Calculated properties

Q: What does rev-vdW-DF2//r²SCAN+rVV10 give for the reaction C(CH3)3* → H* + CH2C(CH3)2(g) (β-hydride elimination; the group's β H atom goes to a surface Sb atom that is bonded to its site) at two bonded surface atoms (Al-C(CH3)3 and bare Sb) on AlSb (110) surface, otherwise clean (1.61 nm² supercell) (remark: not checked against measurements)?
A: The energy change of reaction, final state = separated products is 1.54 eV, the reaction energy to the adsorbed products, before desorption is 1.31 eV and the desorption energy E_des (gaseous product) is 0.23 eV.

Task: estimate the rev-vdW-DF2 result for *H2O → *OH + *H on CH2CHCH2*-precovered Mo(321), 2.7 CH2CHCH2* nm⁻² (supercell area of 1.11 nm²) (remark: not checked against measurements; the layer rearranges into a higher form than its reference, and a lower one may exist).
Answer: ΔE of reaction with adsorbates at infinite separation -1.78 eV

Task: estimate the DLPNO-CCSD(T)/CBS//B3LYP-D4 plus ωB97M-V/SMD solvation result for the aqueous oxidation of the Si-Si bond of SiH2(SiH3)-SiH3 (a cluster model of silicon) by HO2⁻ (2 further explicit waters, etchant at 1 mol/L, multistep oxidation) (remark: this method missed its lab check).
Answer: G_rel of the reactant complex (RC) at 25 °C, with the infinitely separated reactants set to zero 33.5 kJ mol⁻¹, free energy of the intermediate before bond cleavage with respect to the isolated reactants at 25 °C 29.4 kJ mol⁻¹, free energy of the second transition state (Si–O bond forming, Si–Si and O–O bonds breaking, hydrogen transfer) with respect to the isolated reactants at 25 °C 49.3 kJ mol⁻¹ and ΔG of the product complex vs. separated reactants (25 °C) -498.3 kJ mol⁻¹

Q: What does r²SCAN+rVV10 on r²SCAN geometries give for cleavage fracture on (111) planes in titania (P42/mnm, #136) (rutile-type, stepped cut in a 5.46 × 10.69 Å cell at 102°) (remark: not checked against measurements; may depend on the slab's thickness; the clean faces are a reconstruction, which may need heat to form)?
A: The relaxed work of separation W_sep for the lowest-energy structure found with r2SCAN (both surfaces combined) is 2.93 J m-2.